Computed values

Formula, System, Theory, Result
gaseous TiCl3(Me-amd), "name: trichloro(N,N'-dimethylacetamidinato)titanium", ωB97X-D3(BJ), "Hirshfeld charge on the Ti atom 0.43 e; least positive Hirshfeld charge on one Cl atom -0.20 e; most positive Hirshfeld charge on one Cl atom -0.15 e; Hirshfeld charge on the N,N'-dimethylacetamidinato ligand 0.10 e"
gaseous Ti(MeCp)H3⁻, "doublet, anion of: trihydrido(methylcyclopentadienyl)titanium", ωB97X-D3(BJ), Hirshfeld charge on the Ti atom 0.07 e; Hirshfeld charge on the methylcyclopentadienyl ligand -0.35 e; least positive Hirshfeld charge on one lone H on the central Ti -0.26 e; most positive Hirshfeld charge on one lone H on the central Ti -0.23 e; Hirshfeld spin population on the Ti atom 0.90; Hirshfeld spin population on the methylcyclopentadienyl ligand 0.08